1. ordered AlP0.8As0.2 [No. 82]: DFT-PBEsol (remark: without LO-TO splitting) highest zone-center phonon 430 cm⁻¹